First-principles data

1. hexagonal LaRhSb (P-62m): PBE volume 24 Å³ per atom
2. hexagonal NbSiC<sub>2</sub> (P6<sub>3</sub>mc), Ta<sub>Nb</sub>, 1 in 8: PBEsol DOS within ~0.4 eV of E<sub>F</sub> 0.391 states/eV per atom
3. SiC (Cm), B substituting for C (next to 2 C and 2 Si), 1 in 15: PET-OMat-S (machine-learned potential) substitution energy -1.6 eV
4. tetragonal BaMg<sub>2</sub>Zn<sub>2</sub>Si<sub>3</sub> (P-4m2), Cs<sub>Ba</sub>, 1 in 4: AM05 DOS within ~0.4 eV of E<sub>F</sub> 0.197 states/eV per atom